gaseous SnHEt2, name: diethylhydridotin
functional: binary-encounter-Bethe (BEB) theory on Hartree-Fock orbitals with an ωB97M-V threshold
remark: not checked against measurements
total electron-impact ionization cross section at 50 eV: 15.4 Å²
total electron-impact ionization cross section at 70 eV: 15.9 Å²
total electron-impact ionization cross section at 100 eV: 15.1 Å²
total electron-impact ionization cross section at 200 eV: 11.5 Å²
total electron-impact ionization cross section at 500 eV: 6.58 Å²
total electron-impact ionization cross section at 1000 eV: 3.94 Å²

encounter complex of InF3 and SiCl2 preceding the gas-phase insertion that yields In(SiCl2F)F2, singlet
functional: ωB97X-D3(BJ)
In-F distance (bond that the reaction breaks): 2.21 Å
In-F Mayer bond order (bond that the reaction breaks): 0.26
In-Si distance (bond that the reaction forms): 3.24 Å
In-Si Mayer bond order (bond that the reaction forms): 0.03
Si-F distance (bond that the reaction forms): 1.74 Å
Si-F Mayer bond order (bond that the reaction forms): 0.75